First-principles data

Within PBEsol, PdNi6 (R-3m) (remark: without LO-TO splitting) is found to have an ω_max(Γ) of 304 cm^-1.

CdTlSbCl6 (P312, No. 149) was studied in PET-OMat-S (machine-learned potential) (remark: without LO-TO splitting), where its ω_max(Γ) equals 237 cm^-1.

Na2LiPSe4 (I-4) was studied in PET-OMAD-S+D3(BJ) (machine-learned potential) (remark: without LO-TO splitting), where its ω_max(Γ) equals 429 cm^-1.

Within PBEsol, CuBSSe (Cc) (remark: without LO-TO splitting) is found to have an ω_max(Γ) of 639 cm^-1.

Within EAM (force field), MoW6Ta5 (Immm, No. 71) (remark: without LO-TO splitting) is found to have an ω_max(Γ) of 213 cm^-1.

TiZrHf2N2 (Amm2, No. 38) was studied in PBEsol (remark: without LO-TO splitting), where its ω_max(Γ) equals 584 cm^-1.

ScAuSnS2Se (Cmcm) was studied in PET-MAD-S 1.6 (machine-learned potential) (remark: without LO-TO splitting), where its ω_max(Γ) equals 332 cm^-1.

Within PET-OMat-S (machine-learned potential), SnTiS2Se2 (Imm2, No. 44) (remark: without LO-TO splitting) is found to have an ω_max(Γ) of 328 cm^-1.

GaAuS2 (R-3m, No. 166) was studied in SevenNet-0 (machine-learned potential) (remark: without LO-TO splitting), where its ω_max(Γ) equals 364 cm^-1.

Within PET-OMat-S (machine-learned potential), Fe2Sb3 (R-3c) (remark: without LO-TO splitting) is found to have an ω_max(Γ) of 260 cm^-1.

Within PBEsol, NiPd3Co2 (P3m1, No. 156) (remark: without LO-TO splitting) is found to have an ω_max(Γ) of 315 cm^-1.

Zr2CSi (Pmn2_1, No. 31) was studied in PBEsol (remark: without LO-TO splitting), where its ω_max(Γ) equals 495 cm^-1.

Within PBEsol, LaGa3 (C2/m) (remark: without LO-TO splitting) is found to have an ω_max(Γ) of 241 cm^-1.

Within MACE-MPA-0+D3(BJ) (machine-learned potential), SnHg2SiAs4 (I-4, No. 82) (remark: without LO-TO splitting) is found to have an ω_max(Γ) of 348 cm^-1.

Ga2Ni5Fe (I4/mmm, No. 139) was studied in PBEsol (remark: without LO-TO splitting), where its ω_max(Γ) equals 272 cm^-1.

Within PET-OMat-S (machine-learned potential), PdWP2 (P63/mmc) (remark: without LO-TO splitting) is found to have an ω_max(Γ) of 358 cm^-1.

Within PET-MAD-S 1.6 (machine-learned potential), Bi2In2CuAg (F222, No. 22) (remark: without LO-TO splitting) is found to have an ω_max(Γ) of 133 cm^-1.

ordered GaP0.2As0.8 (I-4m2, No. 119) was studied in SevenNet-l3i5 (machine-learned potential) (remark: without LO-TO splitting), where its ω_max(Γ) equals 331 cm^-1.

Within PBEsol, HfNb2VC4 (I4/mmm) (remark: without LO-TO splitting) is found to have an ω_max(Γ) of 659 cm^-1.

Within PBEsol, AuNb (P4/mmm, No. 123) (remark: without LO-TO splitting) is found to have an ω_max(Γ) of 190 cm^-1.

Within PBEsol, Co4TiGe6 (I-42m, No. 121) (remark: without LO-TO splitting) is found to have an ω_max(Γ) of 353 cm^-1.

Within PET-OMat-S (machine-learned potential), Al3Cu3Pt4 (P3m1, No. 156) (remark: without LO-TO splitting) is found to have an ω_max(Γ) of 339 cm^-1.

Within PET-MAD-S 1.6 (machine-learned potential), AlCsTe2 (I4/mcm, No. 140) (remark: without LO-TO splitting) is found to have an ω_max(Γ) of 347 cm^-1.

Within SevenNet-l3i5 (machine-learned potential), La2GeS5 (Pbam) (remark: without LO-TO splitting) is found to have an ω_max(Γ) of 318 cm^-1.